Computed values

tin(IV) oxide (SnO₂) (#154), (0001) facet, film thickness 10.6 Å by SCAN => ionization energy 7.8 eV; vs experiment: SnO2 (P42/mnm): ionisation energy 8.6 eV
hafnium(IV) oxide (HfO₂) (#61), (001) facet, film thickness 10.1 Å by r²SCAN => surface energy 1.9 J/m²
ordered Mg₀.₇₅Zn₀.₂₅O, (100) thin film, thickness of about 8 Å, with substitution of the outermost Mg by Sn by PBE => ionization energy 4.2 eV
In₄NAs₃(112̄0) surface (#160), film thickness 4.1 Å by PBEsol (remark: doubtful: it includes the strain energy of another functional's geometry) => surface energy 0.4 J/m²
cesium silicofluoride (Cs₂SiF₆) (#225) by PBEsol => lattice constant a 8.835 Å, density 3.928 g/cm³, mean distance to the nearest neighbour 2.040 Å, shortest distance between two atoms 1.720 Å; vs experiment: a = 8.89 Å (K2PtCl6 type (J1_1))
Cd2ZnS2Se (Imm2), (100) surface, 6.1 Å film by HSE06 => electron affinity 3.6 eV
ordered Ta₀.₇₅Nb₀.₂₅C (#221) by PBE => lattice constant a 4.476 Å
HfNbCN (#156) by PBEsol => lattice constant a 3.100 Å, lattice constant c 5.381 Å, density 11.03 g/cm³, mean distance to the nearest neighbour 2.220 Å, shortest distance between two atoms 2.196 Å
In₂AlNSb₂(100) surface (#119), film thickness 6.2 Å by PBE => work function 4.4 eV
TiTaSi₄ (#12) by LDA (remark: doubtful: it includes the strain energy of another functional's geometry) => formation energy -0.5 eV per atom
LiAlCo₄Se₈ (#216), neutral point defect V_{Se} (next to 1 Al and 3 Co), 28-atom simulation cell, with respect to the elemental phases by r²SCAN => formation energy 3.3 eV
SnZrTeSSe₂, two-dimensional structure by r²SCAN => density of states within about 0.4 eV of the Fermi level 0.173 states/eV per atom
SiGe (P1), neutral H interstitial, 36-atom cell, Ge-rich by PET-OMat-S (machine-learned potential) => formation energy 1.2 eV
MoReS₄, two-dimensional structure by LDA => lattice constant a 3.061 Å, lattice constant b 5.413 Å, height between the outermost atoms 3.290 Å
ordered Hf₀.₂₅Ti₀.₇₅O₂ (#65), vanadium-on-Ti substitution (site 1 of 2), 1-in-6 replacement by PBE => net spin moment of the cell 1 μB, largest spin moment on one atom 0.874 μB
hexagonal magnesium boron nitride, Zn substituting for B, 1/8 substitution by AM05 => net spin moment of the cell 0.998 μB, largest spin moment on one atom 0.097 μB
ordered InCl₀.₅Br₀.₅ (#38), two-dimensional structure, thickness 1 layer by vdW-DF-cx => electron effective mass 0.34 electron masses
TiTaGe₂(010) surface (#38), film thickness 6.1 Å by PBE => density of states within about 0.2 eV of the Fermi level 0.927 states/eV per atom
ordered Ga₀.₅Al₀.₅N(112̄0) surface (#156), film thickness 6.2 Å by LDA => surface energy 2.3 J/m²
AlVO4 (I-4m2), (100) surface, 7.4 Å film by PBE => ionization energy 8.0 eV
wurtzite cadmium monoxide by r²SCAN => lattice constant a 3.665 Å, lattice constant c 5.663 Å
In₂GaAs₃(112̄0) surface (#156), film thickness 6.3 Å by SevenNet-l3i5 (machine-learned potential) => surface energy 0.5 J/m²
TiTaCo₆ (#123) by MS2 => density of states within about 0.4 eV of the Fermi level 0.593 states/eV per atom
Ga₃AsSb₂(100) surface (#119), film thickness 10.6 Å by PBEsol => ionization energy 4.5 eV